Computed values

Formula & Symmetry & Case & Theory & Calculated widest gap near the Fermi level [eV] & Calculated gap between filled and empty levels [eV] & lab value \\
\hline
ramsdellite-type titanium dioxide & - & Sb-on-Ti substitution (SbTi), 12.5% Sb & GGA-PBEsol & 2.107 & 0.000 & TiO2 (TiO2(B)): band gap 3.0 eV (n-type) \\
NaLi2LaP2 & P-3m1 & - & r²SCAN+D3(BJ) & 1.022 & 1.022 & - \\